Calculated properties

[GGA-PBEsol] Y2Mn3OsSi4 (P-4m2): net magnetization = 0.59 μB/atom
[BEEF-vdW] Mn2IrCo2PdGa2 (P-4m2), ε_biax = -1.2% in the (001) plane: net magnetization = 1.14 μB/atom